formula, space group, method, result
VSbSe, No. 12, r2SCAN+rVV10, mean Bader basin volume (V) 11.0 Å³; mean Bader basin volume (Sb) 31.5 Å³; mean Bader basin volume (Se) 28.0 Å³
V2TiBi6O16, No. 5, r2SCAN, mean Bader basin volume (Bi) 18.8 Å³; mean Bader basin volume (Ti) 6.9 Å³; mean Bader basin volume (V) 7.5 Å³; mean Bader basin volume (O) 14.3 Å³
Sn6Mn6Ho, No. 191, r2SCAN, mean Bader basin volume (Ho) 17.3 Å³; mean Bader basin volume (Mn) 14.3 Å³; mean Bader basin volume (Sn) 24.5 Å³
AgAlSe2O8, No. 147, r2SCAN, mean Bader basin volume (Ag) 19.6 Å³; mean Bader basin volume (Al) 3.2 Å³; mean Bader basin volume (Se) 7.9 Å³; mean Bader basin volume (O) 14.0 Å³